DFT results

tetragonal IrSe2 [P42/mnm]; DFT (r2SCAN); density of states within about 0.2 eV of the Fermi level: 1.112 states/eV per atom
tetragonal Rb3O4F [I4/mmm]; DFT (r2SCAN); density of states within about 0.2 eV of the Fermi level: 1.441 states/eV per atom
tetragonal MnBaAs [P4/nmm]; DFT (LDA); density of states within about 0.2 eV of the Fermi level: 0.731 states/eV per atom; spin polarisation near the Fermi level: -34.98 %; largest spin moment on one atom: 1.904 μB
Sn2GeSi [R3m]; DFT (LDA); density of states within about 0.2 eV of the Fermi level: 0.082 states/eV per atom
Nb2Mo3 [C2/m]; hybrid DFT (HSE06); density of states within about 0.2 eV of the Fermi level: 0.404 states/eV per atom
cubic Al3Zr [Pm-3m], at 12 GPa; DFT (LDA); density of states within about 0.2 eV of the Fermi level: 0.403 states/eV per atom; mean Fermi velocity: 7.859 10⁵ m/s
Ir2Pt [Immm], on the lattice of Ir2Ni; LDA (VWN); density of states within about 0.2 eV of the Fermi level: 0.989 states/eV per atom; mean Fermi velocity: 5.534 10⁵ m/s
cubic FeTiBa2O6 [Fm-3m]; DFT (r2SCAN); density of states within about 0.2 eV of the Fermi level: 0.149 states/eV per atom; spin polarisation near the Fermi level: 99.86 %; largest spin moment on one atom: 3.465 μB
tetragonal Al5CuAg4 [P4/mmm]; DFT-PBEsol; density of states within about 0.2 eV of the Fermi level: 0.367 states/eV per atom
hexagonal NiRu2Mo [P-6m2], at 6 GPa; DFT (r2SCAN); density of states within about 0.2 eV of the Fermi level: 1.228 states/eV per atom; mean Fermi velocity: 3.299 10⁵ m/s; Drude plasma energy (mean over directions): 6.171 eV; Drude plasma energy (in the basal plane): 6.468 eV; Drude plasma energy (along c): 5.528 eV; resistivity times mean free path, ρλ (mean over directions): 5.679 10⁻¹⁶ Ω m²
tetragonal Bi4Pb2ZnHg [I-4], on the lattice of HgZnSn2Bi4; r2SCAN+SOC; density of states within about 0.2 eV of the Fermi level: 0.167 states/eV per atom
cubic PdPt7 [Fm-3m]; DFT-PBEsol; density of states within about 0.2 eV of the Fermi level: 1.819 states/eV per atom; shear modulus (Hill average): 69.70 GPa; Young's modulus (Hill average): 193.0 GPa; elastic constant C11: 348.6 GPa; elastic constant C12: 244.0 GPa; elastic constant C44: 84.46 GPa
cubic AuRuNb6 [Pm-3]; HSE03; density of states within about 0.2 eV of the Fermi level: 0.499 states/eV per atom; shear modulus (Hill average): 92.42 GPa; Young's modulus (Hill average): 242.8 GPa; elastic constant C11: 412.1 GPa; elastic constant C12: 119.7 GPa; elastic constant C44: 67.39 GPa
tetragonal Au2BaBAs [I4mm]; HSEsol; density of states within about 0.2 eV of the Fermi level: 0.264 states/eV per atom
ZrSiC2 [Pmn21]; DFT (r2SCAN); density of states within about 0.2 eV of the Fermi level: 0.166 states/eV per atom
LaNi2BiC [Cmcm]; DFT-PBEsol; density of states within about 0.2 eV of the Fermi level: 0.723 states/eV per atom; shear modulus (Hill average): 41.80 GPa; Young's modulus (Hill average): 109.8 GPa; Poisson's ratio (Hill average): 0.313; longitudinal speed of sound in a polycrystal: 4.117 km/s; transverse speed of sound in a polycrystal: 2.147 km/s
Ni6BSi2 [P-62m]; OFR2; density of states within about 0.2 eV of the Fermi level: 0.454 states/eV per atom
trigonal Ni2Pt3Ru [P3m1]; DFT (r2SCAN); density of states within about 0.2 eV of the Fermi level: 1.029 states/eV per atom; spin polarisation near the Fermi level: -29.61 %; largest spin moment on one atom: 1.059 μB
Re3Ag [Cmmm]; DFT (r2SCAN); density of states within about 0.2 eV of the Fermi level: 0.706 states/eV per atom; mean Fermi velocity: 5.825 10⁵ m/s
tetragonal Pt2YMg [P4/mmm]; DFT-PBEsol; density of states within about 0.2 eV of the Fermi level: 0.323 states/eV per atom; mean Fermi velocity: 6.873 10⁵ m/s; shear modulus (Hill average): 42.01 GPa; Young's modulus (Hill average): 113.5 GPa; elastic constant C11: 158.4 GPa; elastic constant C12: 112.9 GPa
cubic Zn2Pd [Fm-3m], on the lattice of PdAl2; WC; density of states within about 0.2 eV of the Fermi level: 0.312 states/eV per atom; mean Fermi velocity: 10.89 10⁵ m/s
tetragonal Pt2Mo5W [P-4m2]; BEEF-vdW (remark: doubtful); density of states within about 0.2 eV of the Fermi level: 1.070 states/eV per atom
CaMgAu2Al [I-4m2]; BEEF-vdW; density of states within about 0.2 eV of the Fermi level: 0.503 states/eV per atom
rhombohedral Ir3NbSi4 [R3]; TM; density of states within about 0.2 eV of the Fermi level: 0.418 states/eV per atom
Pd [Fm-3m]; DFT-PBEsol; density of states within about 0.2 eV of the Fermi level: 2.200 states/eV per atom; mean Fermi velocity: 2.977 10⁵ m/s; Drude plasma energy (mean over directions): 7.483 eV; resistivity times mean free path, ρλ (mean over directions): 4.056 10⁻¹⁶ Ω m² [experiment: plasma energy = 6.5 eV (crystalline, Drude range up to 0.16 eV, damping 0.16 eV, optical)]
tetragonal AlIr2Sr2Si [P4mm], -4.5% biaxial strain in the (001) plane; vdW-DF-cx (remark: doubtful: it relaxed to a cell whose proportions differ from the given one's by over 8%); density of states within about 0.2 eV of the Fermi level: 0.672 states/eV per atom; energy relative to the unstrained cell: 55.43 meV/atom; mean in-plane stress, positive in tension: -8.206 GPa
L12 Co3Ti, -3.6% biaxial strain in the (111) plane; MN15-L (remark: doubtful); density of states within about 0.2 eV of the Fermi level: 0.798 states/eV per atom; mean Fermi velocity: 2.994 10⁵ m/s; spin polarisation near the Fermi level: -87.77 %; largest spin moment on one atom: 1.409 μB
HfZr3Zn2 [P4mm]; DFT-PBEsol; density of states within about 0.2 eV of the Fermi level: 1.018 states/eV per atom; shear modulus (Hill average): 36.71 GPa; Young's modulus (Hill average): 98.99 GPa; elastic constant C11: 147.9 GPa; elastic constant C12: 76.04 GPa; elastic constant C13: 102.3 GPa
trigonal Ge3C [P-3m1]; DFT (LDA); density of states within about 0.2 eV of the Fermi level: 0.205 states/eV per atom; shear modulus (Hill average): 59.82 GPa; Young's modulus (Hill average): 150.3 GPa; elastic constant C11: 165.3 GPa; elastic constant C12: 67.79 GPa; elastic constant C13: 52.73 GPa
orthorhombic PtRuMoW [Pmmm], on the lattice of NbMoRuPt; DFT (r2SCAN); density of states within about 0.2 eV of the Fermi level: 0.540 states/eV per atom; mean Fermi velocity: 5.935 10⁵ m/s; Drude plasma energy (mean over directions): 6.180 eV; resistivity times mean free path, ρλ (mean over directions): 8.750 10⁻¹⁶ Ω m²
orthorhombic PbCdAg2S2Se2 [Fmm2], +3.6% shear strain between [100] and [010]; DFT (r2SCAN); density of states within about 0.2 eV of the Fermi level: 0.090 states/eV per atom; energy relative to the unstrained cell: 0.670 meV/atom; shear stress: 0.220 GPa
Ti3Ga [Pm-3n]; DFT (LDA); density of states within about 0.2 eV of the Fermi level: 1.204 states/eV per atom